Calculated properties

[AMSET without the carriers' screening of phonons (r2SCAN's bands fitted to HSE06's, with spin-orbit coupling)] orthorhombic TaBa3P3O [#62]: μ_h (AMSET, 600 K) = 4 cm²/(V s), p-type PF_max (AMSET, 600 K) = 2.0 μW/(cm K²), Seebeck coefficient calculated with AMSET at 600 K and a hole concentration of 10¹⁹ cm⁻³ = 382 μV K⁻¹, maximum p-type thermoelectric figure of merit at 600 K (assumed κ_L) = 0.11, AMSET hole mobility along the second-best axis at 600 K = 4 cm²/(V s), inverse hole lifetime due to polar phonons in the impurity-free crystal at 600 K = 391.8 per ps
[AMSET without the carriers' screening of phonons (r2SCAN's bands fitted to HSE06's, with spin-orbit coupling)] Zn2Ge2AsP3 [C2]: μ_h (AMSET, 600 K) = 139 cm²/(V s), Seebeck coefficient calculated with AMSET at 600 K and a hole concentration of 10¹⁹ cm⁻³ = 395 μV K⁻¹, AMSET hole mobility along the second-best axis at 600 K = 133 cm²/(V s), inverse hole lifetime due to polar phonons in the impurity-free crystal at 600 K = 24.9 per ps, Fröhlich scattering fraction for holes in the impurity-free crystal at 600 K = 87 %, hole conductivity σ_p from AMSET (10¹⁹ holes/cm³, 600 K) = 127 S/cm
[AMSET without the carriers' screening of phonons (r2SCAN's bands fitted to HSE06's, without spin-orbit coupling)] orthorhombic Ta8RaO14 [#55], temperature: 600, bands: hse06, carriers: holes, doping: 19: μ_h (AMSET, 600 K) = 1 cm²/(V s), AMSET hole mobility along the second-best axis at 600 K = 1 cm²/(V s), Fröhlich scattering fraction for holes in the impurity-free crystal at 600 K = 85 %, inverse hole lifetime due to polar phonons in the impurity-free crystal at 600 K = 223.7 per ps, hole mobility at p = 10¹⁹ cm⁻³ and 600 K (AMSET) = 1 cm²/(V s), hole conductivity σ_p from AMSET (10¹⁹ holes/cm³, 600 K) = 1 S/cm
[AMSET without the carriers' screening of phonons (r2SCAN's bands fitted to HSE06's, with spin-orbit coupling)] Tl3AgTe2 [P21/c]: μ_h (AMSET, 600 K) = 8 cm²/(V s), p-type PF_max (AMSET, 600 K) = 7.0 μW/(cm K²), Seebeck coefficient calculated with AMSET at 600 K and a hole concentration of 10¹⁹ cm⁻³ = 426 μV K⁻¹, maximum p-type thermoelectric figure of merit at 600 K (assumed κ_L) = 0.36, AMSET hole mobility along the second-best axis at 600 K = 10 cm²/(V s), inverse hole lifetime due to polar phonons in the impurity-free crystal at 600 K = 187.6 per ps
[AMSET without the carriers' screening of phonons (r2SCAN's bands fitted to HSE06's, with spin-orbit coupling)] tetragonal GaMg2AgS4 [#121]: μ_h (AMSET, 600 K) = 1 cm²/(V s), p-type PF_max (AMSET, 600 K) = 5.0 μW/(cm K²), Seebeck coefficient calculated with AMSET at 600 K and a hole concentration of 10¹⁹ cm⁻³ = 608 μV K⁻¹, maximum p-type thermoelectric figure of merit at 600 K (assumed κ_L) = 0.27, AMSET hole mobility along the second-best axis at 600 K = 1 cm²/(V s), inverse hole lifetime due to polar phonons in the impurity-free crystal at 600 K = 470.9 per ps
[AMSET without the carriers' screening of phonons (r2SCAN's bands fitted to HSE06's, with spin-orbit coupling)] Sr5As2P6 [C2/m], temperature: 600, bands: hse06, carriers: holes, doping: 19: μ_h (AMSET, 600 K) = 5 cm²/(V s), AMSET hole mobility along the second-best axis at 600 K = 5 cm²/(V s), Fröhlich scattering fraction for holes in the impurity-free crystal at 600 K = 95 %, inverse hole lifetime due to polar phonons in the impurity-free crystal at 600 K = 251.6 per ps, hole mobility at p = 10¹⁹ cm⁻³ and 600 K (AMSET) = 5 cm²/(V s), hole conductivity σ_p from AMSET (10¹⁹ holes/cm³, 600 K) = 7 S/cm
[AMSET without the carriers' screening of phonons (r2SCAN's bands fitted to HSE06's, with spin-orbit coupling)] CuAlSeS [Cc], temperature: 600, bands: hse06, carriers: holes, doping: 19: μ_h (AMSET, 600 K) = 16 cm²/(V s), AMSET hole mobility along the second-best axis at 600 K = 12 cm²/(V s), Fröhlich scattering fraction for holes in the impurity-free crystal at 600 K = 97 %, inverse hole lifetime due to polar phonons in the impurity-free crystal at 600 K = 104.5 per ps, hole mobility at p = 10¹⁹ cm⁻³ and 600 K (AMSET) = 10 cm²/(V s), hole conductivity σ_p from AMSET (10¹⁹ holes/cm³, 600 K) = 17 S/cm
[AMSET without the carriers' screening of phonons (r2SCAN's bands fitted to HSE06's, with spin-orbit coupling)] monoclinic Ga2Cu2TeSe3 [#5]: μ_h (AMSET, 600 K) = 40 cm²/(V s), p-type PF_max (AMSET, 600 K) = 22.5 μW/(cm K²), Seebeck coefficient calculated with AMSET at 600 K and a hole concentration of 10¹⁹ cm⁻³ = 398 μV K⁻¹, maximum p-type thermoelectric figure of merit at 600 K (assumed κ_L) = 0.75, AMSET hole mobility along the second-best axis at 600 K = 39 cm²/(V s), inverse hole lifetime due to polar phonons in the impurity-free crystal at 600 K = 58.8 per ps
[AMSET without the carriers' screening of phonons (r2SCAN's bands fitted to HSE06's, with spin-orbit coupling)] perovskite BiSrO3: μ_h (AMSET, 600 K) = 6 cm²/(V s), p-type PF_max (AMSET, 600 K) = 9.5 μW/(cm K²), Seebeck coefficient calculated with AMSET at 600 K and a hole concentration of 10¹⁹ cm⁻³ = 473 μV K⁻¹, maximum p-type thermoelectric figure of merit at 600 K (assumed κ_L) = 0.42, AMSET hole mobility along the second-best axis at 600 K = 7 cm²/(V s), inverse hole lifetime due to polar phonons in the impurity-free crystal at 600 K = 352.9 per ps
[AMSET without the carriers' screening of phonons (r2SCAN's bands fitted to HSE06's, with spin-orbit coupling)] chalcopyrite copper gallium ditelluride: μ_h (AMSET, 600 K) = 113 cm²/(V s), p-type PF_max (AMSET, 600 K) = 29.3 μW/(cm K²), Seebeck coefficient calculated with AMSET at 600 K and a hole concentration of 10¹⁹ cm⁻³ = 346 μV K⁻¹, maximum p-type thermoelectric figure of merit at 600 K (assumed κ_L) = 0.97, AMSET hole mobility along the second-best axis at 600 K = 111 cm²/(V s), inverse hole lifetime due to polar phonons in the impurity-free crystal at 600 K = 31.4 per ps
[AMSET without the carriers' screening of phonons (r2SCAN's bands fitted to HSE06's, with spin-orbit coupling)] orthorhombic In4S3 [#58]: μ_h (AMSET, 600 K) = 21 cm²/(V s), p-type PF_max (AMSET, 600 K) = 5.0 μW/(cm K²), Seebeck coefficient calculated with AMSET at 600 K and a hole concentration of 10¹⁹ cm⁻³ = 309 μV K⁻¹, maximum p-type thermoelectric figure of merit at 600 K (assumed κ_L) = 0.26, AMSET hole mobility along the second-best axis at 600 K = 17 cm²/(V s), inverse hole lifetime due to polar phonons in the impurity-free crystal at 600 K = 187.2 per ps
[AMSET without the carriers' screening of phonons (r2SCAN's bands fitted to HSE06's, with spin-orbit coupling)] monoclinic SrCaO4 [#5]: μ_h (AMSET, 600 K) = 1 cm²/(V s), p-type PF_max (AMSET, 600 K) = 1.3 μW/(cm K²), Seebeck coefficient calculated with AMSET at 600 K and a hole concentration of 10¹⁹ cm⁻³ = 478 μV K⁻¹, maximum p-type thermoelectric figure of merit at 600 K (assumed κ_L) = 0.07, AMSET hole mobility along the second-best axis at 600 K = 0.0 cm²/(V s), inverse hole lifetime due to polar phonons in the impurity-free crystal at 600 K = 770.8 per ps
[AMSET without the carriers' screening of phonons (r2SCAN's bands fitted to HSE06's, with spin-orbit coupling)] orthorhombic ZnSnN2 [Pna21]: μ_h (AMSET, 600 K) = 11 cm²/(V s), p-type PF_max (AMSET, 600 K) = 17.6 μW/(cm K²), Seebeck coefficient calculated with AMSET at 600 K and a hole concentration of 10¹⁹ cm⁻³ = 477 μV K⁻¹, maximum p-type thermoelectric figure of merit at 600 K (assumed κ_L) = 0.66, AMSET hole mobility along the second-best axis at 600 K = 10 cm²/(V s), inverse hole lifetime due to polar phonons in the impurity-free crystal at 600 K = 106.1 per ps
[AMSET without the carriers' screening of phonons (r2SCAN's bands fitted to HSE06's, with spin-orbit coupling)] chalcopyrite zinc tin diarsenide: μ_h (AMSET, 600 K) = 149 cm²/(V s), p-type PF_max (AMSET, 600 K) = 42.7 μW/(cm K²), Seebeck coefficient calculated with AMSET at 600 K and a hole concentration of 10¹⁹ cm⁻³ = 353 μV K⁻¹, maximum p-type thermoelectric figure of merit at 600 K (assumed κ_L) = 1.17, AMSET hole mobility along the second-best axis at 600 K = 146 cm²/(V s), inverse hole lifetime due to polar phonons in the impurity-free crystal at 600 K = 23.2 per ps
[AMSET without the carriers' screening of phonons (r2SCAN's bands fitted to HSE06's, with spin-orbit coupling)] monoclinic HfAgRbTe3 [#11]: μ_h (AMSET, 600 K) = 18 cm²/(V s), p-type PF_max (AMSET, 600 K) = 5.6 μW/(cm K²), Seebeck coefficient calculated with AMSET at 600 K and a hole concentration of 10¹⁹ cm⁻³ = 334 μV K⁻¹, maximum p-type thermoelectric figure of merit at 600 K (assumed κ_L) = 0.28, AMSET hole mobility along the second-best axis at 600 K = 15 cm²/(V s), inverse hole lifetime due to polar phonons in the impurity-free crystal at 600 K = 201.5 per ps
[AMSET without the carriers' screening of phonons (r2SCAN's bands fitted to HSE06's, with spin-orbit coupling)] monoclinic Cs4P2Se9 [#15]: μ_h (AMSET, 600 K) = 0.0 cm²/(V s), p-type PF_max (AMSET, 600 K) = 0.2 μW/(cm K²), Seebeck coefficient calculated with AMSET at 600 K and a hole concentration of 10¹⁹ cm⁻³ = 564 μV K⁻¹, maximum p-type thermoelectric figure of merit at 600 K (assumed κ_L) = 0.01, AMSET hole mobility along the second-best axis at 600 K = 0.0 cm²/(V s), inverse hole lifetime due to polar phonons in the impurity-free crystal at 600 K = 1334.3 per ps
[AMSET without the carriers' screening of phonons (r2SCAN's bands fitted to HSE06's, with spin-orbit coupling)] tetragonal SnCa3Se4 [#123]: μ_h (AMSET, 600 K) = 61 cm²/(V s), p-type PF_max (AMSET, 600 K) = 7.6 μW/(cm K²), Seebeck coefficient calculated with AMSET at 600 K and a hole concentration of 10¹⁹ cm⁻³ = 256 μV K⁻¹, maximum p-type thermoelectric figure of merit at 600 K (assumed κ_L) = 0.38, AMSET hole mobility along the second-best axis at 600 K = 92 cm²/(V s), inverse hole lifetime due to polar phonons in the impurity-free crystal at 600 K = 215.2 per ps
[AMSET without the carriers' screening of phonons (r2SCAN's bands fitted to HSE06's, with spin-orbit coupling)] orthorhombic copper zinc tin sulphide (Cu2ZnSnS4) [#31], temperature: 600, bands: hse06, carriers: holes, doping: 19: μ_h (AMSET, 600 K) = 18 cm²/(V s), AMSET hole mobility along the second-best axis at 600 K = 13 cm²/(V s), Fröhlich scattering fraction for holes in the impurity-free crystal at 600 K = 93 %, inverse hole lifetime due to polar phonons in the impurity-free crystal at 600 K = 84.2 per ps, hole mobility at p = 10¹⁹ cm⁻³ and 600 K (AMSET) = 14 cm²/(V s), hole conductivity σ_p from AMSET (10¹⁹ holes/cm³, 600 K) = 22 S/cm
[AMSET without the carriers' screening of phonons (r2SCAN's bands fitted to HSE06's, with spin-orbit coupling)] Ga4SnSb2Te [I-42m]: μ_h (AMSET, 600 K) = 229 cm²/(V s), p-type PF_max (AMSET, 600 K) = 41.3 μW/(cm K²), Seebeck coefficient calculated with AMSET at 600 K and a hole concentration of 10¹⁹ cm⁻³ = 322 μV K⁻¹, maximum p-type thermoelectric figure of merit at 600 K (assumed κ_L) = 1.26, AMSET hole mobility along the second-best axis at 600 K = 220 cm²/(V s), inverse hole lifetime due to polar phonons in the impurity-free crystal at 600 K = 16.9 per ps
[AMSET without the carriers' screening of phonons (r2SCAN's bands fitted to HSE06's, with spin-orbit coupling)] orthorhombic Ta8BaO14 [#55]: μ_h (AMSET, 600 K) = 1 cm²/(V s), p-type PF_max (AMSET, 600 K) = 1.3 μW/(cm K²), Seebeck coefficient calculated with AMSET at 600 K and a hole concentration of 10¹⁹ cm⁻³ = 546 μV K⁻¹, maximum p-type thermoelectric figure of merit at 600 K (assumed κ_L) = 0.08, AMSET hole mobility along the second-best axis at 600 K = 1 cm²/(V s), inverse hole lifetime due to polar phonons in the impurity-free crystal at 600 K = 321.3 per ps
[AMSET without the carriers' screening of phonons (r2SCAN's bands fitted to HSE06's, with spin-orbit coupling)] rhombohedral Cd5Te4S [#160]: μ_h (AMSET, 600 K) = 36 cm²/(V s), p-type PF_max (AMSET, 600 K) = 4.1 μW/(cm K²), Seebeck coefficient calculated with AMSET at 600 K and a hole concentration of 10¹⁹ cm⁻³ = 263 μV K⁻¹, maximum p-type thermoelectric figure of merit at 600 K (assumed κ_L) = 0.18, AMSET hole mobility along the second-best axis at 600 K = 53 cm²/(V s), inverse hole lifetime due to polar phonons in the impurity-free crystal at 600 K = 103.2 per ps
[AMSET without the carriers' screening of phonons (r2SCAN's bands fitted to HSE06's, with spin-orbit coupling)] MgCdTeSe [R3m]: μ_h (AMSET, 600 K) = 28 cm²/(V s), p-type PF_max (AMSET, 600 K) = 6.1 μW/(cm K²), Seebeck coefficient calculated with AMSET at 600 K and a hole concentration of 10¹⁹ cm⁻³ = 325 μV K⁻¹, maximum p-type thermoelectric figure of merit at 600 K (assumed κ_L) = 0.31, AMSET hole mobility along the second-best axis at 600 K = 41 cm²/(V s), inverse hole lifetime due to polar phonons in the impurity-free crystal at 600 K = 134.6 per ps
[AMSET without the carriers' screening of phonons (r2SCAN's bands fitted to HSE06's, with spin-orbit coupling)] monoclinic GaCdCuS3 [#8]: μ_h (AMSET, 600 K) = 14 cm²/(V s), p-type PF_max (AMSET, 600 K) = 9.7 μW/(cm K²), Seebeck coefficient calculated with AMSET at 600 K and a hole concentration of 10¹⁹ cm⁻³ = 433 μV K⁻¹, maximum p-type thermoelectric figure of merit at 600 K (assumed κ_L) = 0.47, AMSET hole mobility along the second-best axis at 600 K = 7 cm²/(V s), inverse hole lifetime due to polar phonons in the impurity-free crystal at 600 K = 149.0 per ps
[AMSET without the carriers' screening of phonons (r2SCAN's bands fitted to HSE06's, with spin-orbit coupling)] GaAlN2 [Pna21], temperature: 600, bands: hse06, carriers: holes, doping: 19: μ_h (AMSET, 600 K) = 7 cm²/(V s), AMSET hole mobility along the second-best axis at 600 K = 5 cm²/(V s), Fröhlich scattering fraction for holes in the impurity-free crystal at 600 K = 88 %, inverse hole lifetime due to polar phonons in the impurity-free crystal at 600 K = 124.1 per ps, hole mobility at p = 10¹⁹ cm⁻³ and 600 K (AMSET) = 5 cm²/(V s), hole conductivity σ_p from AMSET (10¹⁹ holes/cm³, 600 K) = 9 S/cm